gas-phase dissociative attachment (e + GaCl2(OH2) → H2O + GaCl2⁻)
functional: ωB97M-V//ωB97X-D3(BJ)
remark: not checked against measurements
thermochemical threshold energy at 0 K: -2.52 eV

gas-phase dissociative electron attachment e⁻ + InMe(SH) → In(SH)⁻ + CH3
functional: r²SCAN-D4//ωB97X-D3(BJ)
remark: not checked against measurements
thermochemical threshold energy at 0 K: 0.23 eV

gas-phase dissociative electron attachment e⁻ + Hf(NH2)2(NMe2) → Hf(NH2)2 + NMe2⁻
functional: B2GP-PLYP-D3(BJ)//ωB97X-D3(BJ)
remark: not checked against measurements; the spin-orbit correction may lower a closed shell slightly too much
thermochemical threshold energy at 0 K: 3.40 eV

gas-phase electron-impact dissociative ionization MoO2HCl + e⁻ → H⁺ + MoO2Cl + 2e⁻
functional: PBE0-D3(BJ)//ωB97X-D3(BJ)
remark: not checked against measurements
thermochemical threshold energy at 0 K: 16.50 eV